{"compound": "RuCuAl4", "space_group": "No. 97", "system": "Cu_{Ru}[0], calculated in a cell of 24 atoms", "method": "PBEsol", "mean radial shift ⟨Δr⟩ of the defect's first neighbours (negative if inward) [Å]": 0.005, "maximum displacement of a host atom from its unrelaxed position [Å]": 0.082}
{"compound": "Nb2CN", "space_group": "No. 59", "system": "V_{N}[0], calculated in a cell of 32 atoms", "method": "PBEsol", "mean radial shift ⟨Δr⟩ of the defect's first neighbours (negative if inward) [Å]": -0.024, "maximum displacement of a host atom from its unrelaxed position [Å]": 0.066}
{"compound": "double perovskite Cs2AgSbCl6", "space_group": "No. 225", "system": "V_{Cs}[0], calculated in a cell of 30 atoms", "method": "PBE", "mean radial shift ⟨Δr⟩ of the defect's first neighbours (negative if inward) [Å]": 0.054, "maximum displacement of a host atom from its unrelaxed position [Å]": 0.131}
{"compound": "VReB4", "space_group": "P-6m2", "system": "neutral B vacancy (site 1 of 2), 24-atom cell", "method": "PBEsol", "mean radial shift ⟨Δr⟩ of the defect's first neighbours (negative if inward) [Å]": 0.253, "maximum displacement of a host atom from its unrelaxed position [Å]": 0.265}
{"compound": "Mg2ZnO3", "space_group": "P-3m1", "system": "neutral Zn vacancy, 24-atom cell", "method": "PBE", "mean radial shift ⟨Δr⟩ of the defect's first neighbours (negative if inward) [Å]": 0.088, "maximum displacement of a host atom from its unrelaxed position [Å]": 0.094}
{"compound": "PtSeTe", "space_group": "No. 164", "system": "Se_{Te}[0], calculated in a cell of 24 atoms", "method": "PBE", "mean radial shift ⟨Δr⟩ of the defect's first neighbours (negative if inward) [Å]": -0.030, "maximum displacement of a host atom from its unrelaxed position [Å]": 0.095}
{"compound": "Li2GaAlTe4", "space_group": "No. 82", "system": "V_{Al}[0], calculated in a cell of 32 atoms", "method": "PBE", "mean radial shift ⟨Δr⟩ of the defect's first neighbours (negative if inward) [Å]": -0.310, "maximum displacement of a host atom from its unrelaxed position [Å]": 2.740}
{"compound": "Mg5ZnO6", "space_group": "Cmmm", "system": "neutral O vacancy (site 3 of 4), 24-atom cell", "method": "PBEsol", "mean radial shift ⟨Δr⟩ of the defect's first neighbours (negative if inward) [Å]": -0.033, "maximum displacement of a host atom from its unrelaxed position [Å]": 0.262}
{"compound": "InGaPSb", "space_group": "No. 25", "system": "Ga_{P}[0], 32-atom supercell, -1.6% in-plane biaxial strain, (001)-oriented in the ordered crystal's frame", "method": "PBE", "mean radial shift ⟨Δr⟩ of the defect's first neighbours (negative if inward) [Å]": 0.023, "maximum displacement of a host atom from its unrelaxed position [Å]": 0.145}
{"compound": "SnSiO4", "space_group": "P-421m", "system": "neutral O vacancy (3-fold site), 24-atom cell", "method": "PBEsol", "mean radial shift ⟨Δr⟩ of the defect's first neighbours (negative if inward) [Å]": -0.033, "maximum displacement of a host atom from its unrelaxed position [Å]": 0.586}
{"compound": "InGaTe2", "space_group": "No. 10", "system": "V_{In}[0] (site 2 of 2), calculated in a cell of 24 atoms", "method": "PBE", "mean radial shift ⟨Δr⟩ of the defect's first neighbours (negative if inward) [Å]": 0.065, "maximum displacement of a host atom from its unrelaxed position [Å]": 0.260}
{"compound": "KNaMg2As2", "space_group": "No. 99", "system": "V_{Mg}[0], calculated in a cell of 24 atoms", "method": "PBEsol", "mean radial shift ⟨Δr⟩ of the defect's first neighbours (negative if inward) [Å]": 0.048, "maximum displacement of a host atom from its unrelaxed position [Å]": 0.113}
{"compound": "Hf2GeSiO8", "space_group": "I-4", "system": "neutral Si-on-Hf antisite (site 1 of 2), 24-atom cell", "method": "PBEsol", "mean radial shift ⟨Δr⟩ of the defect's first neighbours (negative if inward) [Å]": -0.069, "maximum displacement of a host atom from its unrelaxed position [Å]": 0.285}
{"compound": "Sr2LaRuO6", "space_group": "No. 148", "system": "V_{Sr}[0], calculated in a cell of 30 atoms", "method": "PBEsol", "remark": "not the ground state", "mean radial shift ⟨Δr⟩ of the defect's first neighbours (negative if inward) [Å]": 0.193, "maximum displacement of a host atom from its unrelaxed position [Å]": 0.248}
{"compound": "Al2AsSb", "space_group": "No. 160", "system": "V_{Al}[0] (next to 3 As and 1 Sb), 52-atom supercell under +1.5% (0001) biaxial strain ({111} of the parent cubic lattice)", "method": "LDA", "mean radial shift ⟨Δr⟩ of the defect's first neighbours (negative if inward) [Å]": -0.188, "maximum displacement of a host atom from its unrelaxed position [Å]": 0.727}
{"compound": "Ge5SiN8", "space_group": "Pm", "system": "neutral Ge vacancy (site 3 of 5), 28-atom cell", "method": "r2SCAN", "mean radial shift ⟨Δr⟩ of the defect's first neighbours (negative if inward) [Å]": 0.084, "maximum displacement of a host atom from its unrelaxed position [Å]": 0.315}
{"compound": "MnCoSb6", "space_group": "C2/m", "system": "neutral Co-on-Mn antisite, 32-atom cell", "method": "PBEsol", "mean radial shift ⟨Δr⟩ of the defect's first neighbours (negative if inward) [Å]": -0.046, "maximum displacement of a host atom from its unrelaxed position [Å]": 0.054}
{"compound": "Mg6GaSb", "space_group": "No. 25", "system": "V_{Sb}[0], calculated in a cell of 32 atoms", "method": "r2SCAN", "mean radial shift ⟨Δr⟩ of the defect's first neighbours (negative if inward) [Å]": -0.059, "maximum displacement of a host atom from its unrelaxed position [Å]": 0.193}
{"compound": "beta-ZrSi", "system": "V_{Si}[0], calculated in a cell of 24 atoms", "method": "PBEsol", "mean radial shift ⟨Δr⟩ of the defect's first neighbours (negative if inward) [Å]": -0.018, "maximum displacement of a host atom from its unrelaxed position [Å]": 0.109}
{"compound": "Pb3S2Se", "space_group": "P-3m1", "system": "neutral Pb vacancy (next to 3 S and 3 Se), 24-atom cell", "method": "PBEsol", "mean radial shift ⟨Δr⟩ of the defect's first neighbours (negative if inward) [Å]": 0.079, "maximum displacement of a host atom from its unrelaxed position [Å]": 0.134}
{"compound": "MgZnO2", "space_group": "No. 156", "system": "V_{Mg}[0], calculated in a cell of 36 atoms", "method": "PBEsol", "mean radial shift ⟨Δr⟩ of the defect's first neighbours (negative if inward) [Å]": 0.216, "maximum displacement of a host atom from its unrelaxed position [Å]": 0.244}
{"compound": "RbF", "space_group": "No. 194", "system": "V_{Rb}[0], calculated in a cell of 32 atoms", "method": "PBE", "mean radial shift ⟨Δr⟩ of the defect's first neighbours (negative if inward) [Å]": 0.226, "maximum displacement of a host atom from its unrelaxed position [Å]": 0.249}
{"compound": "CaPbTi2O6", "space_group": "No. 99", "system": "Pb_{Ca}[0], calculated in a cell of 40 atoms", "method": "PBEsol", "mean radial shift ⟨Δr⟩ of the defect's first neighbours (negative if inward) [Å]": 0.008, "maximum displacement of a host atom from its unrelaxed position [Å]": 0.153}
{"compound": "Ru2WN3", "space_group": "No. 156", "system": "V_{Ru}[0] (site 1 of 4), calculated in a cell of 48 atoms", "method": "PBEsol", "mean radial shift ⟨Δr⟩ of the defect's first neighbours (negative if inward) [Å]": -0.206, "maximum displacement of a host atom from its unrelaxed position [Å]": 0.268}
{"compound": "zinc-blende InSb", "system": "In_{Sb}[0], calculated in a cell of 32 atoms", "method": "PBEsol", "mean radial shift ⟨Δr⟩ of the defect's first neighbours (negative if inward) [Å]": -0.050, "maximum displacement of a host atom from its unrelaxed position [Å]": 0.050}
{"compound": "TiTa2NbC4", "space_group": "No. 160", "system": "V_{Nb}[0], calculated in a cell of 32 atoms", "method": "PBE", "mean radial shift ⟨Δr⟩ of the defect's first neighbours (negative if inward) [Å]": 0.040, "maximum displacement of a host atom from its unrelaxed position [Å]": 0.066}
{"compound": "Y3ScO6", "space_group": "No. 146", "system": "V_{O}[0] (site 1 of 2), calculated in a cell of 30 atoms", "method": "r2SCAN", "mean radial shift ⟨Δr⟩ of the defect's first neighbours (negative if inward) [Å]": 0.058, "maximum displacement of a host atom from its unrelaxed position [Å]": 0.100}
{"compound": "NaBiTi2O6", "space_group": "R3", "system": "neutral Na-on-Ti antisite (6-fold site), 30-atom cell", "method": "r2SCAN", "mean radial shift ⟨Δr⟩ of the defect's first neighbours (negative if inward) [Å]": 0.257, "maximum displacement of a host atom from its unrelaxed position [Å]": 0.553}
{"compound": "wurtzite AlN", "space_group": "P63mc", "system": "neutral Al vacancy, 36-atom cell", "method": "r2SCAN", "mean radial shift ⟨Δr⟩ of the defect's first neighbours (negative if inward) [Å]": 0.186, "maximum displacement of a host atom from its unrelaxed position [Å]": 0.197}
{"compound": "Si2GeSn", "space_group": "No. 156", "system": "Ge_{Si}[0] (next to 1 Ge and 3 Si), calculated in a cell of 36 atoms", "method": "PBE", "mean radial shift ⟨Δr⟩ of the defect's first neighbours (negative if inward) [Å]": 0.051, "maximum displacement of a host atom from its unrelaxed position [Å]": 0.051}
{"compound": "K4Li2AsP", "space_group": "No. 38", "system": "V_{Li}[0], 32-atom supercell, -3% in-plane biaxial strain, (001)-oriented in the ordered crystal's frame", "method": "PBE", "mean radial shift ⟨Δr⟩ of the defect's first neighbours (negative if inward) [Å]": 0.195, "maximum displacement of a host atom from its unrelaxed position [Å]": 0.237}
{"compound": "Ti3Pt2Pd3Si8", "space_group": "No. 6", "system": "V_{Pt}[0] (11-fold site), calculated in a cell of 32 atoms", "method": "PBEsol", "mean radial shift ⟨Δr⟩ of the defect's first neighbours (negative if inward) [Å]": -0.068, "maximum displacement of a host atom from its unrelaxed position [Å]": 0.318}